First-principles data

At the LDA level, a bilayer of boron phosphide on MoSSe (S-Mo-Se from the bottom) midway between AbA Ba and AbA Cb stacking (sites lettered from the bottom, anions in capitals, strained to a common lattice) (remark: not checked against measurements) shows an energy difference from the AbA Ba stacking of -4.07 meV per unit cell, a d_int (distance between the layers' facing atomic planes) of 3.428 angstrom and an electrostatic potential step Δφ across the slab (vacuum above minus below) of 865.6 mV.